compound, theory, remark, result
single Pd adatom on 4H-SiC(0001) with one H bonded to each top Si atom, r2SCAN+rVV10, -, "nearest H neighbor distance at the minimum-energy binding site 1.74 angstrom; adatom height at the lowest-energy site, relative to the outermost atom of the clean surface 0.42 angstrom; q_Bader at the most stable adsorption site -0.14 e; abs(m_s) of the adatom from Hirshfeld partitioning, lowest-energy adsorption site 0.00 μB"
one Pt adatom on a diamond(111) surface whose top C atoms each carry one H, r2SCAN+rVV10, it has partly or wholly broken a bond of the surface, "nearest H neighbor distance at the minimum-energy binding site 1.52 angstrom; adatom height at the lowest-energy site, relative to the outermost atom of the clean surface 0.89 angstrom; q_Bader at the most stable adsorption site -0.06 e; abs(m_s) of the adatom from Hirshfeld partitioning, lowest-energy adsorption site 0.00 μB"
isolated Ga atom on 2×1-reconstructed Si(100) with each dimer atom capped by one H, r2SCAN+rVV10, -, "nearest H neighbor distance in the transition-state geometry of the most favorable hop 2.63 angstrom; adatom z coordinate at the saddle point of the easiest hop, with the clean surface's topmost atom at z = 0 -1.10 angstrom; atoms-in-molecules (AIM) charge at the saddle point of the minimum-barrier hop 0.31 e; absolute value of the Hirshfeld-projected spin moment on the adatom, easiest-hop TS 0.26 μB"